Calculated properties

Tm2Mn12InSn11 (space group #187) by DFT (PBE) → ΔEf -0.1 eV atom⁻¹
Nb3Ta3PtAl (space group #146) by DFT (PBEsol) → average volume per atom 17 Å3/atom
CuGa2Al3O8 (space group Cm), +1.12% shear strain between [001] and [010] by SevenNet-l3i5 (machine-learned potential) → E_strained − E_unstrained -0.112 meV per atom, τ_shear 0.596 GPa
La2GeBr2, 2D sheet, +2.4% biaxial strain in its plane by DFT (PBEsol) → electron affinity χ 4.2 eV